Simulation summary

Compound; Symmetry; Case; Functional; Remark; Result
InP:Ca (F-43m, N_Ca = 3.1×10²⁰ cm⁻³, 1.56% of In sites); -; periodic impurity array (q = 0), undoped r2SCAN+rVV10 latt. params., w/o SOC; TASK on r2SCAN geometries; not checked against measurements; "doped-to-undoped band velocity ratio at the Fermi surface, corrected for supercell band folding 0.85; unfolded-band spectral weight at k_F 89 %; relative Ca weight in the band's Fermi-surface states 1.5 %; contribution of the replaced host atom to the band at the Fermi surface before doping 0.4 %"
amorphous SiO2 with surface densities of 2.1 OSi(CH3)3 and 2.1 OH per nm²; -; "O atom (in CO; bonded to C) of reacted CO (turned into C2H3O (with CH3 from the slab, on Si)), θ = 0.69 nm⁻²"; HSE06 ΔSCF on r2SCAN+rVV10 geometries; "not checked against measurements; one small patch, and a learned potential made the glass; the surface is metastable, as it has a lower form; other products may be lower"; E_B(O 1s) − E_B(O 1s, O bonded to C in CO gas) -6.04 eV
clean Al(111); -; "band of the antisymmetric deformation of CH3 bonded to Al (mixed with the antisymmetric deformation of CH3 bonded to Si; 2 modes per cell) at the reacting site after the step SiMe3* → SiMe2* + Me* (earlier: SiMe3(NMe2) dissociates at its bond to NMe2), A_cell = 1.1 nm²"; GGA-PBEsol; "not checked against measurements; the product may have lower forms"; IR intensity per cell with the field normal to the surface 0.1 km/mol
wurtzite-phase AlN(0001) layer between two platinum (111) contacts held at the same potential; -; 8 cation planes thick, fcc Pt strained to fit the film, single domain, with 1/3 F added for each outermost cation at its top interface, polarized toward the top interface; HSE06 band edges on the r2SCAN+rVV10 line-up; "this method missed its lab check; an electrode reconstructed"; "E_C − E_F at the interface that the polarisation points away from 3.54 eV; φ_Bn at the interface where P points from the film into the electrode 2.94 eV; hole Schottky barrier height with polarization pointing away from the interface 2.11 eV; φ_Bp at the interface where P points from the film into the electrode 2.71 eV"
HfO2; Pca21; N on O's site, charge +2, at a 3-fold site of O, C1 symmetry, local vibrational mode: the only one, mainly a stretch of O-N; HSE06 at r2SCAN's lattice; its lab check passed, but had no case like this; ν_harm 1040 cm⁻¹
α-Al2O3; R-3c, No. 167; C–Si complex (C_O–Si_Al), charge +2, spin 1/2, about C1 symmetry, nucleus: Al with 5 O at 1.84 to 1.98 Å and 1 C at 2.09 Å, 2.09 Å from the atom with the most spin; PBEsol on HSE06 geometries; -; "e²qQ/h of ²⁷Al -3.64 MHz; atomic spin population (Voronoi partitioning) 0.028 electrons"
Mg-substituted InAlP2 (P-4m2, 12.5% of the In sublattice, dopant concentration 1.4×10²¹ cm⁻³); -; periodically doped ordered alloy, neutral impurities, r2SCAN cell parameters from before doping, excluding SOC; HSE06 on r2SCAN geometries; not checked against measurements; "doped-to-undoped band velocity ratio at the Fermi surface, corrected for supercell band folding 0.94; unfolded-band spectral weight at k_F 92 %; relative Mg weight in the band's Fermi-surface states 1.1 %; contribution of the replaced host atom to the band at the Fermi surface before doping 2.2 %"
3C-SiC (F-43m) with Mg on 3.12% of the Si sites (1.5×10²¹ cm⁻³); -; periodic array of neutral dopants, at the undoped r2SCAN lattice, no spin-orbit coupling; r²SCAN; "not checked against measurements; its carriers are neither clearly free nor bound"; "conduction-band shift ΔE_c relative to the undoped crystal, aligned at the host cores 0.104 eV; spectral weight retained by the conduction band edge 98 %; fraction of the conduction band edge state on magnesium 0.8 %; exchange splitting of the conduction band minimum (minority minus majority spin) 0.013 eV"
wurtzite GaN; P63mc; Ca on Ga's site next to Si on Ga's site, charge 0, C1 symmetry, local vibrational mode: the 8th highest of 9, in a phonon gap; r²SCAN; -; "proportion of the vibrational mode's kinetic energy localised on the silicon of the defect 0.41; fraction of the mode's kinetic energy on one N atom 1.79 Å from the defect Si atom 0.13; fraction of the mode's kinetic energy on one N atom 1.78 Å from the defect Si atom 0.11; fraction of the mode's kinetic energy on one N atom 1.80 Å from the defect Si atom 0.04; fraction of the mode's kinetic energy on a nearby Ca atom 0.03; inclination to the c axis of the motion of the silicon atom in the defect 85 °"
gaseous IrCp2; -; name: bis(cyclopentadienyl)iridium; binary-encounter-Bethe (BEB) theory on G0W0 levels//ωB97X-D3(BJ); not checked against measurements; "total electron impact ionisation cross-section at 50 eV 33.3 Å²; total electron impact ionisation cross-section at 70 eV 34.4 Å²; total electron impact ionisation cross-section at 100 eV 32.9 Å²; total electron impact ionisation cross-section at 200 eV 25.7 Å²; total electron impact ionisation cross-section at 500 eV 14.9 Å²; total electron impact ionisation cross-section at 1000 eV 8.99 Å²"
amorphous indium gallium zinc oxide with an atomic ratio of In:Ga:Zn = 3:2:1; -; O atom (bonded to 2 In and 1 Ga at 1.85 to 2.19 Å), melt-quench model no. 4, without defects; HSE06 on r2SCAN geometries; "such values missed their lab check; a learned potential made the glass"; NQCC C_Q for ¹⁷O 4.75 MHz
clean Ir(111); -; O atom (bonded to C and Ti) of intact adsorbed Ti(OMe)4, θ = 0.98 nm⁻²; PBEsol ΔSCF on r2SCAN+rVV10 geometries; its lab check passed, but had no case like this; O 1s core-level binding energy (CLBE, Fermi-level reference, aligned to one measured peak) 530.99 eV